When trigonal CdFe2MgS5 (space group P3m1, #156) is calculated with r2SCAN, the largest local moment is 3.47 μB, the spontaneous magnetization is 0.00 T and the ferromagnetic stabilization energy relative to the lowest competing magnetic order is -340 meV per magnetic atom.
When orthorhombic Lu2MnPt2 (space group Immm, #71) is calculated with r2SCAN, the largest local moment is 3.97 μB, the spontaneous magnetization is 0.00 T, the magnitude of the spin polarization at the Fermi level is 0.0 % and the ferromagnetic stabilization energy relative to the lowest competing magnetic order is -49 meV per magnetic atom.
When NbCo2Au (space group Fm-3m) is calculated with r2SCAN+rVV10, the largest local moment is 1.76 μB, the spontaneous magnetization is 0.00 T, the magnitude of the spin polarization at the Fermi level is 0.0 % and the ferromagnetic stabilization energy relative to the lowest competing magnetic order is -151 meV per magnetic atom.
We ran r2SCAN+rVV10 on cubic MnTe4Zn3 (space group P-43m, #215) and found that its largest local moment is 4.34 μB, its spontaneous magnetization is 0.00 T and its ferromagnetic stabilization energy relative to the lowest competing magnetic order is -13 meV per magnetic atom.
When LuCrO4 (space group I41/a) is calculated with r2SCAN, the largest local moment is 0.77 μB, the spontaneous magnetization is 0.00 T and the ferromagnetic stabilization energy relative to the lowest competing magnetic order is -1 meV per magnetic atom.
We ran r2SCAN on tetragonal AsMn2NaSe (space group P4mm, #99) and found that its largest local moment is 4.00 μB, its spontaneous magnetization is 0.00 T and its ferromagnetic stabilization energy relative to the lowest competing magnetic order is -459.5 meV per magnetic atom.
We ran r2SCAN on Ba2Co2O5 (space group Cc) and found that its largest local moment is 2.64 μB, its spontaneous magnetization is 0.00 T and its ferromagnetic stabilization energy relative to the lowest competing magnetic order is -218 meV per magnetic atom.
When trigonal GdNO2Th (space group P-3m1, #164) is calculated with r2SCAN+rVV10, the largest local moment is 6.85 μB, the spontaneous magnetization is 0.00 T and the ferromagnetic stabilization energy relative to the lowest competing magnetic order is -4 meV per magnetic atom.
We ran r2SCAN+U+rVV10 on orthorhombic Cl5Co2Cs (space group Cmmm, #65) and found that its largest local moment is 2.65 μB, its spontaneous magnetization is 0.00 T and its ferromagnetic stabilization energy relative to the lowest competing magnetic order is -59.9 meV per magnetic atom.
We ran r2SCAN on tetragonal O4RuV (space group I4_1md, #109) (remark: the magnetic order is undecided) and found that its largest local moment is 0.92 μB, its spontaneous magnetization is 0.19 T, its magnitude of the spin polarization at the Fermi level is 96 % and its ferromagnetic stabilization energy relative to the lowest competing magnetic order is -15 meV per magnetic atom.
When cubic EuH3Li (space group Pm-3m, #221) is calculated with r2SCAN, the largest local moment is 6.76 μB, the spontaneous magnetization is 1.58 T and the ferromagnetic stabilization energy relative to the lowest competing magnetic order is 26 meV per magnetic atom.
When orthorhombic Al2CoFe3O8 (space group P222_1, #17) is calculated with r2SCAN+U, the largest local moment is 3.79 μB, the spontaneous magnetization is 0.25 T and the ferromagnetic stabilization energy relative to the lowest competing magnetic order is -105 meV per magnetic atom.
When orthorhombic CaGa2Mn2 (space group Immm, #71) is calculated with r2SCAN, the largest local moment is 3.83 μB, the spontaneous magnetization is 0.00 T, the magnitude of the spin polarization at the Fermi level is 0.0 % and the ferromagnetic stabilization energy relative to the lowest competing magnetic order is -130 meV per magnetic atom.
We ran r2SCAN on tetragonal AsCaHTi (space group P4/nmm, #129) (remark: the magnetic order is undecided) and found that its largest local moment is 0.40 μB, its spontaneous magnetization is 0.00 T, its magnitude of the spin polarization at the Fermi level is 0.0 % and its ferromagnetic stabilization energy relative to the lowest competing magnetic order is -2 meV per magnetic atom.
We ran PBE on Gd2O3 (space group Fddd) and found that its largest local moment is 6.78 μB, its spontaneous magnetization is 0.00 T and its ferromagnetic stabilization energy relative to the lowest competing magnetic order is -10 meV per magnetic atom.
When V2TcO6 (space group C2/m) is calculated with r2SCAN (remark: the magnetic order is undecided), the largest local moment is 1.56 μB, the spontaneous magnetization is 0.63 T, the magnitude of the spin polarization at the Fermi level is 100 % and the ferromagnetic stabilization energy relative to the lowest competing magnetic order is 4 meV per magnetic atom.
When rhombohedral Co16Si7Ti6 (space group R-3m, #166) is calculated with r2SCAN (remark: the magnetic order is undecided), the largest local moment is 2.01 μB, the spontaneous magnetization is 0.65 T and the magnitude of the spin polarization at the Fermi level is 42 %.
We ran r2SCAN on cubic NSiU3 (space group Pm-3m, #221) and found that its largest local moment is 1.61 μB, its spontaneous magnetization is 0.00 T, its magnitude of the spin polarization at the Fermi level is 0.0 % and its ferromagnetic stabilization energy relative to the lowest competing magnetic order is -40 meV per magnetic atom.
When orthorhombic Ga6Mn6Sc (space group Amm2, #38) is calculated with r2SCAN, the largest local moment is 3.32 μB, the spontaneous magnetization is 0.00 T and the magnitude of the spin polarization at the Fermi level is 0.0 %.
We ran r2SCAN+U on triclinic F6Mn2Ni (space group P-1, #2) and found that its largest local moment is 4.24 μB, its spontaneous magnetization is 0.84 T and its ferromagnetic stabilization energy relative to the lowest competing magnetic order is -22.9 meV per magnetic atom.
We ran r2SCAN+rVV10 on orthorhombic Cs2CuO3 (space group Cmcm, #63) and found that its largest local moment is 0.61 μB, its spontaneous magnetization is 0.00 T and its ferromagnetic stabilization energy relative to the lowest competing magnetic order is -40 meV per magnetic atom.
When Co17Gd2 (R-3m) is measured, the saturation magnetisation is 0.73 T (Th2Zn17 type, 298 K). We ran r2SCAN on rhombohedral Co17Gd2 and found that its largest local moment is 7.31 μB, its spontaneous magnetization is 0.69 T, its magnitude of the spin polarization at the Fermi level is 68 % and its ferromagnetic stabilization energy relative to the lowest competing magnetic order is -36 meV per magnetic atom.
We ran r2SCAN on tetragonal Fe4LuP2 (space group P4_2/mnm, #136) and found that its largest local moment is 2.65 μB, its spontaneous magnetization is 1.26 T, its magnitude of the spin polarization at the Fermi level is 59 % and its ferromagnetic stabilization energy relative to the lowest competing magnetic order is 42 meV per magnetic atom.
When tetragonal BaNa2NiO4 (space group I-42m, #121) is calculated with r2SCAN+U, the largest local moment is 1.31 μB, the spontaneous magnetization is 0.00 T and the ferromagnetic stabilization energy relative to the lowest competing magnetic order is -1 meV per magnetic atom.